First-principles data

La$_3$PdSn$_3$Ge$_2$ [P31m], neutral Pd on the Ge site, 27-atom cell, chemical potentials of the pure elements by PET-OMAD-S (machine-learned potential) => ΔE$_f$ -1.1 eV
Au$_3$Cu$_{13}$ [Amm2], neutral Au monovacancy (next to 1 Au and 11 Cu), gold-rich, 32 atoms/cell by DFT (PBEsol) => ΔE$_f$ 1.5 eV
Sr$_2$Pd$_4$P$_3$Sb [P$\bar{4}$m2], neutral Sb self-interstitial, 30-atom cell, chemical potentials of the pure elements by r2SCAN+SOC (remark: doubtful: it includes the strain energy of another functional's geometry) => ΔE$_f$ 0.9 eV
Mg$_4$Sn$_3$ [Immm], neutral Sn self-interstitial, magnesium-rich, 35 atoms/cell by TM (remark: doubtful: it includes the strain energy of another functional's geometry) => ΔE$_f$ 1.7 eV
MnFe$_5$Pd$_2$ [Pmmm], neutral Fe monovacancy (next to 10 Fe and 4 Pd), 32-atom cell, chemical potentials of the pure elements by DFT (PBEsol) => ΔE$_f$ 1.4 eV
La$_2$Cu$_3$Ga$_6$ [P31m], neutral Ga monovacancy (3-fold site), 33-atom cell, chemical potentials of the pure elements by DFT (r2SCAN) => ΔE$_f$ 1.9 eV
In$_3$Al$_4$As$_4$Sb$_3$ [P1], neutral As monovacancy (site 3 of 4), 42-atom cell, chemical potentials of the pure elements by r2SCAN+D4 (remark: doubtful: it includes the strain energy of another functional's geometry) => ΔE$_f$ 3.1 eV
In$_6$SSe$_8$ [Cm], neutral In monovacancy (site 2 of 6), 45-atom cell, chemical potentials of the pure elements by r2SCAN+D3(BJ) (remark: doubtful: the cells may differ in a second way, such as a distortion that only some of them made, so their differences needn't come from the stated change) => ΔE$_f$ 3.9 eV
ordered In$_{0.375}$Ga$_{0.625}$N [Pm], neutral Ga monovacancy (site 4 of 5), 32-atom cell, chemical potentials of the pure elements by DFT (r2SCAN) => ΔE$_f$ 7.3 eV
TiV$_3$C$_2$P$_2$ [P3m1], neutral vanadium monovacancy (site 2 of 3), 32-atom cell, chemical potentials of the pure elements by hybrid DFT (HSE06) (remark: doubtful: it includes the strain energy of another functional's geometry) => ΔE$_f$ 4.6 eV
Ta$_3$WCo$_8$ [P3m1], neutral Ta monovacancy (next to 12 Co, 3 Ta and 1 W), 36-atom cell, chemical potentials of the pure elements by DFT (r2SCAN) (remark: doubtful) => ΔE$_f$ -0.2 eV
Rb$_2$CoNi$_2$S$_4$ [Fmmm], neutral S self-interstitial, 36-atom cell, chemical potentials of the pure elements by MACE-MPA-0 (machine-learned potential) => ΔE$_f$ 0.7 eV